DFT results

Ge2Sn2SeSTe2 (Pm) by PET-OMAD-S (machine-learned potential) -> mean atomic volume 25.7 A^3/atom